{"compound": "methylated amorphous SiO2 with 2.8 Si-CH3/nm² and 1.4 OH/nm² (model of SiOCH)", "system": "HfCl4 adsorbed on a full inhibitor layer of bis(dimethylamino)dimethylsilane (bound by SiMe2(NMe2)2 + H* → SiC4H12N* + C2H7N; 0.7 per nm²), 1.45 nm² cell", "method": "optB88-vdW//r²SCAN+rVV10", "remark": "not checked against measurements; one patch of a glass that a learned potential made; the slab may have a lower form", "molecular adsorption energy, E(surface + molecule) − E(surface) − E(molecule) [eV]": -0.65}
{"compound": "a-Si3N4 with 4.3 NH2/nm² and 4.3 NH/nm²", "system": "bis(ethylcyclopentadienyl)ruthenium adsorbed on a full inhibitor layer of benzoic acid (bound by PhCOOH + NH2* → C7H5O2* + NH3; 4.3 per nm²), less one molecule per cell,, 1.16 nm² cell", "method": "rev-vdW-DF2//r²SCAN+rVV10", "remark": "not checked against measurements; one patch of a glass that a learned potential made; the slab has a lower form", "molecular adsorption energy, E(surface + molecule) − E(surface) − E(molecule) [eV]": -0.71}